According to r2SCAN, Mn<sub>5</sub>Te<sub>8</sub> in No. 216 has a net magnetic moment μ of 1.46 Bohr magnetons per atom.